{"formula": "Au4CaPd2", "sg": "I4/mmm", "case": "Pd-site Zn, 1 out of 8", "xc": "DFT (r2SCAN)", "cell parameter a [angstrom]": 6.959, "cell parameter along the c axis [angstrom]": 5.343, "average of the 10 shortest interatomic distances from the doping site [angstrom]": 2.788, "ΔV/V (per-atom volumes) [%]": -0.210}
{"formula": "MgSbZr", "sg": "I4/mmm", "case": "(001) surface plane, thickness t = 22.1 Å", "xc": "MS-B86bl", "remark": "doubtful: it includes the strain energy of another functional's geometry", "surface formation energy [J/m^2]": 0.51}
{"formula": "Cd3Se3TeZn", "sg": "Pm", "case": "Zn-site Hg, 1 out of 4", "xc": "DD-PBE0", "calculated largest gap near E_F [eV]": 1.382, "calculated gap between the highest occupied and lowest unoccupied levels [eV]": 1.382}
{"formula": "Ir3Y5", "sg": "P6_3/mcm", "case": "Y-site Hf (14-fold site), 1 out of 20", "xc": "DFT-PBEsol", "energy of substitution [eV]": -0.07}
{"formula": "Fe3PbGe2", "sg": "P6/mmm", "xc": "PET-OMat-S (machine-learned potential)", "volume per atom [Å^3/atom]": 15.9}
{"formula": "Sr2Ca3Zn2", "sg": "C2/m", "xc": "DFT (r2SCAN)", "minimum interatomic distance [angstrom]": 3.150}
{"formula": "Br4KOOs", "case": "K-site Ba in a sheet, 1 out of 4", "xc": "r2SCAN+rVV10", "density of electronic states g(E) within roughly 0.4 eV on either side of the Fermi level [states/eV per atom]": 0.544, "near-E_F spin polarization [%]": -6.95, "maximum site-projected spin moment [Bohr magnetons]": 0.184}
{"formula": "As2Mo3P6W", "sg": "Cm", "case": "P-site Ge (site 2 of 6), 1 out of 18", "xc": "BEEF-vdW", "density of electronic states g(E) within roughly 0.4 eV on either side of the Fermi level [states/eV per atom]": 0.231}
{"formula": "Co2Si2Zr", "sg": "I4/mmm", "case": "Co-site Sc, 1 out of 10", "xc": "hybrid DFT (HSE06)", "energy of substitution [eV]": 2.09}
{"formula": "dicobalt germanide (Co2Ge)", "case": "slab model of the (100) surface, thickness t ≈ 7 Å", "xc": "HISS", "density of electronic states g(E) within roughly 0.2 eV on either side of the Fermi level [states/eV per atom]": 0.247, "near-E_F spin polarization [%]": 28.84, "maximum site-projected spin moment [Bohr magnetons]": 1.889}
{"formula": "Y8SbAs3Te4", "sg": "R-3m", "case": "neutral H interstitial, 32-atom cell, from the pure elements", "xc": "PET-OMAD-S (machine-learned potential)", "formation energy [eV]": -0.03}
{"formula": "Sc2GeTe", "sg": "R-3m", "case": "neutral Sc-on-Ge antisite, 28-atom cell, from the pure elements", "xc": "DFT (r2SCAN)", "formation energy [eV]": 4.47}